Within r²SCAN on rescaled PBEsol geometries, decohesion at a (100) layer of antimony atoms substituting for iron in iron (Fe) (Im-3m, No. 229) (Sb coverage 3.22 atoms nm⁻² or 1 per 4 primitive 1×1 cells, no net cell charge, cleavage through a 1.39 Å interlayer gap) (remark: the same calculation in PBEsol missed its lab check) is found to have a segregation energy per Sb atom from the bulk to the relaxed fracture surface (negative for an embrittler) of -2.17 eV and a relative change in relaxed W_sep vs. the pure crystal of -22.2 %.